First-principles data

## CuScCl4 in I-4
r²SCAN results
remark: doubtful: two programs disagree under PBEsol
lattice parameter along the a axis: 5.511 Å

## AgCuZnGeS4 in I-4
PET-MAD-S 1.6 (machine-learned potential) results
V/N: 20.0 Å3/atom

## NbVN2 in Pmm2, 2 + 2 superlattice
HSE results
V/N: 9.5 Å3/atom

## tetragonal ordered NaBr0.2I0.8 in I4/mmm
DFT-LDA results
remark: doubtful: it includes the strain energy of another functional's geometry
E_form: -1.56 eV/atom

## hexagonal YHfNi4Ga2 in P-6m2
r2SCAN+rVV10 results
V/N: 15.0 Å3/atom

## trigonal Hf6N2O in P-31m
rMS-RPBEl results
mean density of states in a window of roughly ±0.2 eV centred on E_F: 0.597 states/eV per atom

## tetragonal TaCuGa2 in P4/mmm
BLYP results
mean density of states in a window of roughly ±0.2 eV centred on E_F: 0.261 states/eV per atom
avg. Fermi velocity v_F: 6.849 10⁵ m/s

## monoclinic CaHg2 in C2/m
r2SCAN-L results
remark: doubtful
V/N: 25.8 Å3/atom